First-principles data

Q: What does v2-sregTM give for ordered SrSe0.75Te0.25 (space group Pmmm, No. 47)?
A: The reciprocal of the direction-averaged inverse hole effective mass is 0.461 m_e.